DFT results

gas-phase dissociation Mo(EtCp)2 → Mo(EtCp) + EtCp by ωB97M-V//ωB97X-D3(BJ) (remark: not checked against measurements) => energy required to break the bond at T = 0 K 5.56 eV
gas-phase dissociation SiH(NEt2) → SiH + NEt2 by PBE0-D3(BJ)//ωB97X-D3(BJ) (remark: not checked against measurements) => energy required to break the bond at T = 0 K 3.89 eV
the gas-phase dissociation GeH3(tBu) → GeH3 + tBu by ωB97M-V//ωB97X-D3(BJ) (remark: not checked against measurements) => energy required to break the bond at T = 0 K 2.93 eV
the gas-phase dissociation MgClI → MgCl + I by PBE0-D3(BJ)//ωB97X-D3(BJ) (remark: not checked against measurements) => energy required to break the bond at T = 0 K 3.32 eV
the gas-phase dissociation AlMe2(OSiMe3) → AlMe2 + OSiMe3 by B2GP-PLYP-D3(BJ)//ωB97X-D3(BJ) (remark: not checked against measurements) => energy required to break the bond at T = 0 K 5.94 eV
the gas-phase dissociation BMe2(OH) → BMe(OH) + CH3 by ωB97M-V//ωB97X-D3(BJ) (remark: not checked against measurements) => energy required to break the bond at T = 0 K 4.47 eV
the gas-phase dissociation WClBr2 → WBr2 + Cl by r2SCAN-D4//ωB97X-D3(BJ) (remark: not checked against measurements) => energy required to break the bond at T = 0 K 4.50 eV
gas-phase dissociation CoEt(CO)3 → Co(CO)3 + C2H5 by ωB97M-V//ωB97X-D3(BJ) (remark: not checked against measurements; the double hybrid and the other functionals disagree) => energy required to break the bond at T = 0 K 1.67 eV
reaction OsO3F(g) → OsO2F(g) + O(g) by CCSD(T)//ωB97X-D3(BJ) (remark: not checked against measurements; some of this molecule's thresholds have a large triples correction) => energy required to break the bond at T = 0 K 3.77 eV
Se–I bond in gas-phase SeI by PBE0-D3(BJ)//ωB97X-D3(BJ) (remark: not checked against measurements) => energy required to break the bond at T = 0 K 2.13 eV
reaction SiF2Br(g) → SiFBr(g) + F(g) by CCSD(T)//ωB97X-D3(BJ) (remark: not checked against measurements) => energy required to break the bond at T = 0 K 4.60 eV
gas-phase dissociation InMe2(OiPr) → InMe2 + OiPr by B2GP-PLYP-D3(BJ)//ωB97X-D3(BJ) (remark: not checked against measurements) => energy required to break the bond at T = 0 K 3.51 eV
reaction SeOCl2(g) → SeCl2(g) + O(g) by ωB97M-V//ωB97X-D3(BJ) (remark: not checked against measurements) => energy required to break the bond at T = 0 K 3.54 eV
the gas-phase dissociation SeCl(SH) → Se(SH) + Cl by B2GP-PLYP-D3(BJ)//ωB97X-D3(BJ) (remark: not checked against measurements) => energy required to break the bond at T = 0 K 2.31 eV
bond scission in a free BCl(NH2) molecule to form BCl and NH2 by PBE0-D3(BJ)//ωB97X-D3(BJ) (remark: not checked against measurements) => energy required to break the bond at T = 0 K 4.32 eV
the gas-phase dissociation SiHFI → SiFI + H by PBE0-D3(BJ)//ωB97X-D3(BJ) (remark: not checked against measurements) => energy required to break the bond at T = 0 K 2.01 eV
gas-phase dissociation SnMe3(NHtBu) → SnMe3 + NHtBu by ωB97M-V//ωB97X-D3(BJ) (remark: not checked against measurements) => energy required to break the bond at T = 0 K 3.08 eV
the gas-phase dissociation MoO2Cl(OMe) → MoO2(OMe) + Cl by PBE0-D3(BJ)//ωB97X-D3(BJ) (remark: not checked against measurements) => energy required to break the bond at T = 0 K 4.29 eV
gas-phase dissociation TiCp(NMe2) → Ti(NMe2) + Cp by PBE0-D3(BJ)//ωB97X-D3(BJ) (remark: not checked against measurements; a ground state's spin is unsure) => energy required to break the bond at T = 0 K 4.26 eV
bond scission in a free GaCl(NH2) molecule to form GaCl and NH2 by CCSD(T)//ωB97X-D3(BJ) (remark: not checked against measurements) => energy required to break the bond at T = 0 K 1.36 eV
gas-phase dissociation HiPr-fmd → (CH3)2CHNHCHNC(CH3)2 + H, parent molecule: N,N'-diisopropylformamidine by ωB97M-V//ωB97X-D3(BJ) (remark: not checked against measurements) => energy required to break the bond at T = 0 K 3.59 eV
the gas-phase dissociation TiCl(NH2) → TiCl + NH2 by PBE0-D3(BJ)//ωB97X-D3(BJ) (remark: not checked against measurements) => energy required to break the bond at T = 0 K 3.92 eV
reaction BOF(g) → BF(g) + O(g) by ωB97M-V//ωB97X-D3(BJ) (remark: not checked against measurements) => energy required to break the bond at T = 0 K 7.36 eV
gas-phase dissociation ZnEt2(py) → ZnEt2 + pyridine, py: pyridine by B2GP-PLYP-D3(BJ)//ωB97X-D3(BJ) (remark: not checked against measurements) => energy required to break the bond at T = 0 K 0.44 eV
Ca–F bond in gas-phase CaF by r2SCAN-D4//ωB97X-D3(BJ) (remark: not checked against measurements) => energy required to break the bond at T = 0 K 5.90 eV
gas-phase dissociation GeH3(NHtBu) → GeH3 + NHtBu by r2SCAN-D4//ωB97X-D3(BJ) (remark: not checked against measurements) => energy required to break the bond at T = 0 K 3.03 eV
gas-phase dissociation SiMe2(nBu) → SiMe2 + nBu by B2GP-PLYP-D3(BJ)//ωB97X-D3(BJ) (remark: not checked against measurements) => energy required to break the bond at T = 0 K 2.56 eV
gas-phase dissociation InH(NMe2)2 → In(NMe2)2 + H by B2GP-PLYP-D3(BJ)//ωB97X-D3(BJ) (remark: not checked against measurements) => energy required to break the bond at T = 0 K 2.86 eV
bond scission in a free HfCl3(NC4H8) molecule to form HfCl3 and NC4H8, ligand: pyrrolidino by B2GP-PLYP-D3(BJ)//ωB97X-D3(BJ) (remark: not checked against measurements) => energy required to break the bond at T = 0 K 4.34 eV
reaction SiH2FI(g) → SiH2I(g) + F(g) by B2GP-PLYP-D3(BJ)//ωB97X-D3(BJ) (remark: not checked against measurements) => energy required to break the bond at T = 0 K 6.35 eV
gas-phase dissociation SiH(NHtBu) → Si(NHtBu) + H by CCSD(T)//ωB97X-D3(BJ) (remark: not checked against measurements) => energy required to break the bond at T = 0 K 3.22 eV
the gas-phase dissociation HfMe2 → HfMe + CH3 by r2SCAN-D4//ωB97X-D3(BJ) (remark: not checked against measurements; the spin-orbit correction may lower a closed shell slightly too much) => energy required to break the bond at T = 0 K 3.01 eV